{"formula": "Ag_4 adsorbed on pristine rutile TiO2(110)", "case": "lowest flat-lying form", "xc": "r2SCAN+rVV10", "remark": "depends on the slab's thickness", "minimum intra-cluster Ag-Ag bond length [Å]": 2.65, "d_min to surface O [Å]": 2.29, "cluster charge by Bader (QTAIM) partitioning [e]": 0.93, "net Hirshfeld spin moment of the cluster [Bohr magnetons]": 0.6, "adhesion energy relative to the free cluster frozen in its supported geometry (positive = bound) [eV]": 3.07}